Computed values

## CaAuZn3 [Cmcm], (110) surface, 20.5 Å film
r2SCAN+D3(BJ)-ATM+SOC results
density of states N(E) averaged over approximately E_F ± 0.2 eV: 0.442 states/eV per atom

## Pd2Te3(11-20) slab [R-3], 10.6 Å thick
BEEF-vdW results
density of states N(E) averaged over approximately E_F ± 0.2 eV: 0.503 states/eV per atom

## AgAl(001) slab [P21/m], 6.6 Å thick
hybrid DFT (HSE06) results
remark: doubtful
density of states N(E) averaged over approximately E_F ± 0.2 eV: 0.194 states/eV per atom

## WSnS3Se(110) slab [Imm2], 10.2 Å thick
DFT-PBEsol results
density of states N(E) averaged over approximately E_F ± 0.2 eV: 0.407 states/eV per atom

## ordered Ga0.5Al0.5As [P-3m1]
DFT (r2SCAN) results
density of states N(E) averaged over approximately E_F ± 0.2 eV: 0.321 states/eV per atom
mean Fermi velocity ⟨v_F⟩: 6.941 10⁵ m/s

## Pd2Si [P4/nmm]
DFT (LDA) results
density of states N(E) averaged over approximately E_F ± 0.2 eV: 0.142 states/eV per atom

## Mn5Co(100) slab [Cmmm], 3.5 Å thick
HSE03 results
density of states N(E) averaged over approximately E_F ± 0.2 eV: 0.366 states/eV per atom
spin polarisation in the vicinity of the Fermi level: -15.03 %
maximum local spin moment: 4.071 μ_B

## CaIrGaSn(110) slab [Cmc21], 11.8 Å thick
r2SCAN+SOC results
remark: doubtful
density of states N(E) averaged over approximately E_F ± 0.2 eV: 0.421 states/eV per atom

## CeAl, (110) thin film, slab thickness of about 9 Å
PBEsol+SOC results
density of states N(E) averaged over approximately E_F ± 0.2 eV: 3.120 states/eV per atom
maximum local spin moment: 0.893 μ_B
highest atom-resolved orbital moment m_L in absolute value: 0.490 μ_B

## Ti2Si(100) slab [I4/mcm], 9.1 Å thick
DFT (r2SCAN) results
density of states N(E) averaged over approximately E_F ± 0.2 eV: 0.795 states/eV per atom

## BiTeS2O [P4/nmm]
DFT-PBEsol results
density of states N(E) averaged over approximately E_F ± 0.2 eV: 0.178 states/eV per atom
VRH shear modulus G: 28.00 GPa
E_VRH: 75.01 GPa
stiffness matrix element C11: 131.3 GPa
stiffness matrix element C12: 96.51 GPa
stiffness matrix element C13: 36.04 GPa

## ZrCoNiSn(110) slab [F-43m], 8.8 Å thick
DFT-PBEsol results
density of states N(E) averaged over approximately E_F ± 0.2 eV: 0.786 states/eV per atom

## ordered W0.5Mo0.5SiC2 [P3m1]
DFT (r2SCAN) results
density of states N(E) averaged over approximately E_F ± 0.2 eV: 0.418 states/eV per atom

## Mg3Rh2NiIn3(10-10) slab [P-62m], 6.5 Å thick
r2SCAN+rVV10 results
density of states N(E) averaged over approximately E_F ± 0.2 eV: 0.471 states/eV per atom

## Zr3SiN [Cmcm], (100) surface, 3.4 Å film
HSEsol results
density of states N(E) averaged over approximately E_F ± 0.2 eV: 0.666 states/eV per atom

## Y2SiSe [I41/amd]
MS0 results
density of states N(E) averaged over approximately E_F ± 0.2 eV: 0.124 states/eV per atom

## RuCo4Ni3 [Pmm2]
DFT-PBEsol results
density of states N(E) averaged over approximately E_F ± 0.2 eV: 1.251 states/eV per atom
spin polarisation in the vicinity of the Fermi level: -34.78 %
VRH shear modulus G: 127.9 GPa
E_VRH: 326.7 GPa
maximum local spin moment: 1.749 μ_B
Hill-averaged Poisson ratio: 0.277

## HfPtSi [P21/m], (010) surface, 7.8 Å film
DFT-PBEsol results
density of states N(E) averaged over approximately E_F ± 0.2 eV: 0.616 states/eV per atom

## Sr3NiAg(110) slab [C2/m], 12.0 Å thick
hybrid DFT (HSE06) results
density of states N(E) averaged over approximately E_F ± 0.2 eV: 0.628 states/eV per atom

## ScHf2Zn9, (100) thin film, roughly 8 angstroms thick, using the ordered phase's crystallographic axes
hybrid DFT (HSE06) results
density of states N(E) averaged over approximately E_F ± 0.2 eV: 0.432 states/eV per atom

## Ta4Al2CN [P-3m1], (11-20) surface, 4.5 Å film
DFT (LDA) results
density of states N(E) averaged over approximately E_F ± 0.2 eV: 0.503 states/eV per atom

## Sr4YTe5(110) slab [I4/m], 14.5 Å thick
DFT (r2SCAN) results
density of states N(E) averaged over approximately E_F ± 0.2 eV: 0.323 states/eV per atom

## Sc2SbSe [Pmmn], (001) surface, 20.7 Å film
DFT (LDA) results
density of states N(E) averaged over approximately E_F ± 0.2 eV: 0.540 states/eV per atom

## CaAu3Sn3(010) slab [P21/m], 9.4 Å thick
vdW-DF2 results
density of states N(E) averaged over approximately E_F ± 0.2 eV: 0.416 states/eV per atom

## TiNi2Al5 [I4/mmm], (100) surface, 9.8 Å film
hybrid DFT (HSE06) results
density of states N(E) averaged over approximately E_F ± 0.2 eV: 0.300 states/eV per atom

## LaYAsSb [R3m]
AM05 results
density of states N(E) averaged over approximately E_F ± 0.2 eV: 0.153 states/eV per atom
mean Fermi velocity ⟨v_F⟩: 5.706 10⁵ m/s

## Ca4Mg(001) slab [P-421c], 7.7 Å thick
DFT (r2SCAN) results
density of states N(E) averaged over approximately E_F ± 0.2 eV: 1.041 states/eV per atom

## MgLaIrSi2 [I-4m2]
optB86b-vdW results
density of states N(E) averaged over approximately E_F ± 0.2 eV: 0.464 states/eV per atom

## MgPt2In, (100) thin film, film thickness ca. 8 Å, Miller indices {110} in the underlying tetragonal lattice, Cd substitution at the outermost In positions
DFT (r2SCAN) results
density of states N(E) averaged over approximately E_F ± 0.2 eV: 0.381 states/eV per atom

## FeRhPd(110) slab [P4/nmm], 5.7 Å thick
DFT-PBEsol results
density of states N(E) averaged over approximately E_F ± 0.2 eV: 1.190 states/eV per atom
spin polarisation in the vicinity of the Fermi level: -8.03 %
maximum local spin moment: 3.044 μ_B

## CaIn3Bi2(001) slab [C2/c], 17.9 Å thick
DFT (r2SCAN) results
remark: doubtful: the cells may differ in a second way, such as a distortion that only some of them made, so their differences needn't come from the stated change
density of states N(E) averaged over approximately E_F ± 0.2 eV: 0.419 states/eV per atom

## HfV3C4(11-20) slab [R-3m], 4.5 Å thick
DFT (r2SCAN) results
density of states N(E) averaged over approximately E_F ± 0.2 eV: 0.521 states/eV per atom